YPd2P2 (I4/mmm, #139) by DFT-r2SCAN -> P–P nearest-neighbor distance 2.19 angstrom, distance between the nearest palladium and phosphorus atoms 2.46 angstrom, distance between the nearest yttrium and phosphorus atoms 3.09 angstrom
Zr2WO4(PO4)2 (Pbcn, #60) by DFT-r2SCAN -> distance between the nearest phosphorus and oxygen atoms 1.53 angstrom, distance between the nearest tungsten and oxygen atoms 1.77 angstrom, distance between the nearest zirconium and oxygen atoms 2.03 angstrom
C4H12AlF5N10 (Fdd2, #43) by r2SCAN+rVV10 -> distance between the nearest nitrogen and hydrogen atoms 1.02 angstrom, distance between the nearest carbon and nitrogen atoms 1.31 angstrom, distance between the nearest hydrogen and fluorine atoms 1.61 angstrom, distance between the nearest aluminum and fluorine atoms 1.79 angstrom
Na2PdP2O7 (C2/c, #15) by DFT-r2SCAN -> distance between the nearest phosphorus and oxygen atoms 1.49 angstrom, distance between the nearest palladium and oxygen atoms 2.01 angstrom, distance between the nearest sodium and oxygen atoms 2.30 angstrom
Rb2MgZr2Te6 (C2/m, #12) by r2SCAN+rVV10 -> distance between the nearest zirconium and tellurium atoms 2.92 angstrom, distance between the nearest magnesium and tellurium atoms 2.96 angstrom, distance between the nearest rubidium and tellurium atoms 3.59 angstrom
Rb3PtH5 (P4/mbm, #127) by DFT-r2SCAN -> distance between the nearest platinum and hydrogen atoms 1.65 angstrom, distance between the nearest rubidium and hydrogen atoms 2.83 angstrom
Ba2CaCrN4 (Pmmn, #59) by DFT-r2SCAN -> distance between the nearest chromium and nitrogen atoms 1.74 angstrom, distance between the nearest calcium and nitrogen atoms 2.28 angstrom, distance between the nearest barium and nitrogen atoms 2.74 angstrom
C12H7Br2N (P21) by r2SCAN+rVV10 -> distance between the nearest hydrogen and nitrogen atoms 1.01 angstrom, distance between the nearest carbon and hydrogen atoms 1.08 angstrom, distance between the nearest carbon and nitrogen atoms 1.37 angstrom, C–C nearest-neighbor distance 1.38 angstrom, distance between the nearest carbon and bromine atoms 1.91 angstrom
Sr3LaMn2Ti2O12 (R-3m) by r2SCAN+U -> distance between the nearest manganese and oxygen atoms 1.94 angstrom, distance between the nearest titanium and oxygen atoms 1.95 angstrom, distance between the nearest lanthanum and oxygen atoms 2.70 angstrom, distance between the nearest strontium and oxygen atoms 2.72 angstrom
Ba9Nb2(N3)N9 (P-1) by DFT-r2SCAN -> N–N nearest-neighbor distance 1.18 angstrom, distance between the nearest niobium and nitrogen atoms 1.93 angstrom, distance between the nearest barium and nitrogen atoms 2.52 angstrom
AgGa3Al (Pmma, #51) by DFT-r2SCAN -> distance between the nearest gallium and aluminum atoms 2.65 angstrom, distance between the nearest silver and gallium atoms 2.74 angstrom
Ir2CuZn8 (Immm) by DFT-r2SCAN -> distance between the nearest copper and zinc atoms 2.51 angstrom, Zn–Zn nearest-neighbor distance 2.51 angstrom, distance between the nearest iridium and zinc atoms 2.55 angstrom
Be2CoBr6 (C2/c, #15) by r2SCAN+U+rVV10 -> distance between the nearest beryllium and bromine atoms 2.18 angstrom, distance between the nearest cobalt and bromine atoms 2.42 angstrom
K2PtCl6 (I4/m) by r2SCAN+rVV10 -> distance between the nearest platinum and chlorine atoms 2.33 angstrom, distance between the nearest potassium and chlorine atoms 3.32 angstrom
LaAgAl4 (C2/m, #12) by DFT-r2SCAN -> distance between the nearest silver and aluminum atoms 2.55 angstrom, distance between the nearest lanthanum and aluminum atoms 3.19 angstrom
Ta2V3Si4 (P21/c, #14) by DFT-r2SCAN -> Si–Si nearest-neighbor distance 2.36 angstrom, distance between the nearest vanadium and silicon atoms 2.38 angstrom, distance between the nearest tantalum and silicon atoms 2.61 angstrom